LDA gives GaAl5As3I3 [No. 8] (remark: doubtful: it includes the strain energy of another functional's geometry) an energy of mixing from Ga2AsI and Al2AsI in the Cm structure of -5.493 meV/atom.